Computed values

Formula & System & Method & Remark & Oxygen-17 quadrupolar coupling C_Q [MHz] \\
\hline
amorphous InGaZnO4 of low density (5.24 g/cm³) & O atom (bonded to 2 In and 2 Zn; 3.78 Å from the defect) at interstitial H (charge -1; as a hydroxyl; nearest metals Zn at 2.5 Å, In at 2.7 Å, In at 2.9 Å, Zn at 3.0 Å and In at 3.4 Å) & LAK on r2SCAN geometries & such values missed their lab check; a learned potential made the glass; the structure isn't a minimum in HSE06; it may ionize in a larger cell; metals trap two of the electrons, and in HSE06 such forms are almost never as stable as charge +1; the sign means little, as η is near 1 & -1.82 \\